Simulation summary

r2SCAN meta-GGA gives a neutral Pd-on-Pt antisite in PtPd4Cu3 (Pmma) (32-atom cell) a density of electronic states g(E) within roughly 0.4 eV on either side of the Fermi level of 0.869 states/eV per atom.

DFT (PBEsol) predicts that neutral In_Al (site 3 of 5) in InAl5P3As3 (P3m1) (36-atom cell) has a density of electronic states g(E) within roughly 0.4 eV on either side of the Fermi level of 0.257 states/eV per atom.

r²SCAN+rVV10 predicts that Au_Ag in Mg2NiAg (Fm-3m) (1 in 8) has a density of electronic states g(E) within roughly 0.4 eV on either side of the Fermi level of 0.405 states/eV per atom.

HISS gives a neutral Y vacancy in Y2Hf2N3 (C2/m) (35-atom cell) a density of electronic states g(E) within roughly 0.4 eV on either side of the Fermi level of 0.289 states/eV per atom.

HISS gives neutral V_O (site 1 of 4) in Cu2ZnO4 (R3m) (28-atom cell) a density of electronic states g(E) within roughly 0.4 eV on either side of the Fermi level of 0.224 states/eV per atom.

r²SCAN-L predicts that neutral N_C in Zr3TaC2N2 (R-3m) (32-atom cell) has a density of electronic states g(E) within roughly 0.4 eV on either side of the Fermi level of 0.306 states/eV per atom.

DFT (PBEsol) gives F substituting for O (next to 1 Cr) in In2CrTeO8 (Cmmm) (1 in 16) a density of electronic states g(E) within roughly 0.4 eV on either side of the Fermi level of 0.203 states/eV per atom, a spin polarization P close to the Fermi level of 88.76 %, a net spin magnetisation per cell of 4.984 μB and a largest local spin magnetic moment μ_spin of 2.233 μB.

r2SCAN meta-GGA gives α-TiCr2 a density of electronic states g(E) within roughly 0.4 eV on either side of the Fermi level of 0.595 states/eV per atom.

DFT (PBEsol) predicts that Ge_Ga (6-fold site) in InGa3Al2Sb6 (P2) (1 in 12) has a density of electronic states g(E) within roughly 0.4 eV on either side of the Fermi level of 0.385 states/eV per atom.

r2SCAN meta-GGA gives Co_Ni (8-fold site) in YbNi5 (P6/mmm) (1 in 30) (remark: 4f moments left out) a density of electronic states g(E) within roughly 0.4 eV on either side of the Fermi level of 0.994 states/eV per atom, a spin polarization P close to the Fermi level of -62.66 %, a net spin magnetisation per cell of 15.96 μB and a largest local spin magnetic moment μ_spin of 1.930 μB.

HISS gives Hf_Y (8-fold site) in Y10Ga3As3 (P-62m) (10% Hf) a density of electronic states g(E) within roughly 0.4 eV on either side of the Fermi level of 0.437 states/eV per atom.

DFT (PBEsol) predicts that Mg3CdCu6Ga2 (P3m1) has a density of electronic states g(E) within roughly 0.4 eV on either side of the Fermi level of 0.236 states/eV per atom and a ΔE_mix vs. P63/mmc Mg2Cu3Ga and P63/mmc Cd2Cu3Ga of -9.654 meV atom⁻¹.

r²SCAN+rVV10+SOC predicts that neutral Vac_Hf (next to 3 Hf, 1 Nb and 12 V) in Hf3NbV8 (Cm) (36-atom cell) has a density of electronic states g(E) within roughly 0.4 eV on either side of the Fermi level of 1.395 states/eV per atom.

DFT (PBEsol) gives TiNi7 (Fm-3m) a density of electronic states g(E) within roughly 0.4 eV on either side of the Fermi level of 1.339 states/eV per atom, a spin polarization P close to the Fermi level of -22.60 % and a largest local spin magnetic moment μ_spin of 0.423 μB.

vdW-DF2 predicts that Gd_Y in YCu2Zn3 (P6/mmm) (1 in 6) has a density of electronic states g(E) within roughly 0.4 eV on either side of the Fermi level of 0.486 states/eV per atom, a spin polarization P close to the Fermi level of -6.20 %, a net spin magnetisation per cell of 7.19 μB and a largest local spin magnetic moment μ_spin of 6.790 μB.

DFT (PBEsol) predicts that Ir3PtNi4Si8 (Pm) has a density of electronic states g(E) within roughly 0.4 eV on either side of the Fermi level of 0.253 states/eV per atom.

DFT (PBEsol) gives Zr3TiNb2N6 (P1) a density of electronic states g(E) within roughly 0.4 eV on either side of the Fermi level of 0.373 states/eV per atom.

AM05 gives Sr3Mg2 (P4/mbm) a density of electronic states g(E) within roughly 0.4 eV on either side of the Fermi level of 1.045 states/eV per atom.

r²SCAN+D3(BJ)-ATM predicts that neutral Al_Ga in YPt4GaAl2 (R-3m) (32-atom cell) has a density of electronic states g(E) within roughly 0.4 eV on either side of the Fermi level of 0.235 states/eV per atom.

BEEF-vdW predicts that neutral Co_Cr in CrCoB (Fmmm) (36-atom cell) has a density of electronic states g(E) within roughly 0.4 eV on either side of the Fermi level of 0.927 states/eV per atom, a spin polarization P close to the Fermi level of -9.25 %, a net spin magnetisation per cell of 11.55 μB and a largest local spin magnetic moment μ_spin of 0.894 μB.

r²SCAN+rVV10 predicts that NbCoAl5 (P4/mmm) has a density of electronic states g(E) within roughly 0.4 eV on either side of the Fermi level of 0.443 states/eV per atom.

r²SCAN+SOC predicts that Hf_Ti in Ti2GaC MAX phase (1 in 16) has a density of electronic states g(E) within roughly 0.4 eV on either side of the Fermi level of 0.352 states/eV per atom.

DFT (PBEsol) predicts that neutral V_N in Ca3FeN3 (P63/m) (28-atom cell) has a density of electronic states g(E) within roughly 0.4 eV on either side of the Fermi level of 0.431 states/eV per atom, a spin polarization P close to the Fermi level of -3.21 %, a net spin magnetisation per cell of 0.645 μB and a largest local spin magnetic moment μ_spin of 1.746 μB.

DFT-LDA gives Sn2Ge2Si3C (Pm) a density of electronic states g(E) within roughly 0.4 eV on either side of the Fermi level of 0.134 states/eV per atom.